monoclinic LaHfSbO₅ (P2/m, No. 10) | r2SCAN+rVV10 | net spin moment 0.0 μ_B/atom
orthorhombic NiPd₂O₃ (Pmna, No. 53) | r2SCAN+U | net spin moment 0.0 μ_B/atom
Sc3Ti5Ni8 (Pm-3m), (221) surface, no spin | r2SCAN | specific surface energy 1.8 J m-2
tetragonal Cu₂CdSiS₄ (I4̄2m, No. 121) | r2SCAN+rVV10 | enthalpy of formation -0.6 eV per atom